Simulation summary

1. Ba$_{2}$Pd$_{4}$PtBi$_{3}$ (#115): r²SCAN+rVV10 nearest neighbours (Pd–Bi) 2.73 Å, nearest neighbours (Pd–Pt) 2.73 Å, nearest neighbours (Ba–Pt) 3.54 Å
2. VFeCo4Ga2 (R-3m): r2SCAN nearest neighbours (Co–Ga) 2.43 Å, nearest neighbours (V–Co) 2.45 Å, nearest neighbours (Fe–Co) 2.48 Å
3. NaTl2US4 (P2/m): r²SCAN+rVV10 nearest neighbours (U–S) 2.53 Å, nearest neighbours (Na–S) 2.80 Å, nearest neighbours (Tl–S) 3.10 Å
4. Ba$_{3}$Sr$_{3}$Sb$_{2}$As$_{4}$ (#189): r²SCAN+rVV10 nearest neighbours (As–As) 2.54 Å, nearest neighbours (Sb–Sb) 2.88 Å, nearest neighbours (Sr–As) 3.17 Å, nearest neighbours (Ba–As) 3.40 Å
5. Na$_{2}$BaThF$_{8}$ (#5): r2SCAN nearest neighbours (Na–F) 2.23 Å, nearest neighbours (Th–F) 2.31 Å, nearest neighbours (Ba–F) 2.61 Å
6. Fr2LuInI6 (Fm-3m): r²SCAN+rVV10 nearest neighbours (Lu–I) 2.95 Å, nearest neighbours (In–I) 3.25 Å, nearest neighbours (Fr–I) 4.39 Å
7. KCoMnCl$_{6}$ (#1): r²SCAN+U+rVV10 nearest neighbours (Mn–Cl) 2.31 Å, nearest neighbours (Co–Cl) 2.36 Å, nearest neighbours (K–Cl) 3.06 Å
8. SrNb$_{2}$S$_{4}$ (#57): r2SCAN nearest neighbours (Nb–S) 2.46 Å, nearest neighbours (Sr–S) 2.84 Å
9. Li4Y3US8 (R-3m): r2SCAN nearest neighbours (Li–S) 2.71 Å, nearest neighbours (Y–S) 2.74 Å, nearest neighbours (U–S) 2.78 Å
10. Ba$_{2}$Cr$_{4}$GeSe$_{10}$ (#2): r²SCAN+rVV10 nearest neighbours (Ge–Se) 2.34 Å, nearest neighbours (Cr–Se) 2.48 Å, nearest neighbours (Ba–Se) 3.25 Å
11. Rb$_{2}$PbSn$_{2}$S$_{4}$ (#12): r²SCAN+rVV10 nearest neighbours (Sn–S) 2.51 Å, nearest neighbours (Pb–S) 2.94 Å, nearest neighbours (Rb–S) 3.24 Å
12. C$_{4}$H$_{12}$O$_{6}$P$_{2}$ (#2): r²SCAN+rVV10 nearest neighbours (H–O) 1.01 Å, nearest neighbours (C–H) 1.09 Å, nearest neighbours (P–O) 1.51 Å
13. Rb$_{2}$Si$_{3}$B$_{2}$O$_{10}$ (#43): r2SCAN nearest neighbours (B–O) 1.46 Å, nearest neighbours (Si–O) 1.60 Å, nearest neighbours (Rb–O) 2.98 Å
14. Sm$_{2}$GeB$_{2}$O$_{8}$ (#60): r2SCAN nearest neighbours (B–O) 1.44 Å, nearest neighbours (Ge–O) 1.72 Å, nearest neighbours (Sm–O) 2.30 Å
15. C$_{20}$H$_{12}$N$_{2}$O$_{8}$ (#2): r²SCAN+rVV10 nearest neighbours (H–O) 1.03 Å, nearest neighbours (H–N) 1.06 Å, nearest neighbours (C–H) 1.08 Å, nearest neighbours (C–C) 1.21 Å, nearest neighbours (C–O) 1.22 Å
16. TaVW$_{2}$S$_{8}$ (#25): r²SCAN+rVV10 nearest neighbours (V–S) 2.36 Å, nearest neighbours (W–S) 2.39 Å, nearest neighbours (Ta–S) 2.43 Å